bilayer of α-In2Se3-type In2Te3 (fourfold side down) in AbBcA AbBcA stacking, registry given bottom first, anions in caps by rev-vdW-DF2 (remark: not checked against measurements; rough, as the gap is nearly or fully closed; a layer's own planes slip at some shifts, so it may keep its form only by symmetry; sensitive to the choice of valence shells) => energy relative to AbBcA BcCaB stacking 138.11 meV per unit cell, interlayer spacing between the facing atomic planes 4.108 Å